formula; theory; ion-clamped dielectric constant
hexagonal perovskite Nb4Ba5O15; PBE0; 4.33